Computed values

- Nb5Ga2Sb (niobium gallium antimonide) (space group I4/mcm): hybrid DFT (HSE06) D(E) averaged from about 0.4 eV below to about 0.4 eV above E_F 0.247 states/eV per atom
- TiReMoS3Se3 (space group Cm): v2-sregTM D(E) averaged from about 0.4 eV below to about 0.4 eV above E_F 0.177 states/eV per atom
- SrNi4O8 (strontium nickel oxide) (space group R-3m), Ni-site Re (site 1 of 2), 1 of 8 replaced: DFT (PBEsol) D(E) averaged from about 0.4 eV below to about 0.4 eV above E_F 0.529 states/eV per atom, spin polarisation of the electronic states near the Fermi level 34.40 %, net spin magnetic moment per cell 6.478 μB, max. atomic spin moment m_s 1.061 μB
- Ag-Al compound Ag5Al3 (space group P-4m2), Al-site Si (next to 8 Ag and 4 Al), 1 of 12 replaced: WC D(E) averaged from about 0.4 eV below to about 0.4 eV above E_F 0.291 states/eV per atom
- Ag2SnSb (space group P21/m), neutral Ag-on-Sn antisite, 32-atom cell: DFT (PBEsol) D(E) averaged from about 0.4 eV below to about 0.4 eV above E_F 0.376 states/eV per atom
- ordered Sn0.125Ge0.75Si0.125 (space group Cm), neutral missing Sn atom (next to 2 Ge and 2 Si), 32-atom supercell: optB88-vdW D(E) averaged from about 0.4 eV below to about 0.4 eV above E_F 0.161 states/eV per atom
- Ge3Si7C2 (space group P3m1), neutral Ge vacancy (next to 4 Si), 48-atom cell: OFR2 D(E) averaged from about 0.4 eV below to about 0.4 eV above E_F 0.167 states/eV per atom
- Cr-Pt-Au compound CrPt6Au (space group P4/mmm), neutral missing Cr atom, 32-atom supercell: DFT (PBEsol) D(E) averaged from about 0.4 eV below to about 0.4 eV above E_F 1.094 states/eV per atom, spin polarisation of the electronic states near the Fermi level 21.91 %, max. atomic spin moment m_s 2.104 μB
- Nb2Mn3Rh (space group P63/mmc): GAM D(E) averaged from about 0.4 eV below to about 0.4 eV above E_F 1.161 states/eV per atom
- Y-Pd-Tl compound YPdTl (space group P31m): DFT (r2SCAN) D(E) averaged from about 0.4 eV below to about 0.4 eV above E_F 0.582 states/eV per atom
- Ca2Cu3AlGe4 (calcium copper aluminum germanide) (space group P-4m2), neutral Ge-on-Cu antisite (8-fold site), 30-atom supercell: r2SCAN+D3(BJ)+SOC D(E) averaged from about 0.4 eV below to about 0.4 eV above E_F 0.221 states/eV per atom
- Sc3N2 (space group P-3m1), neutral H interstitial, 35-atom cell: optB88-vdW D(E) averaged from about 0.4 eV below to about 0.4 eV above E_F 0.412 states/eV per atom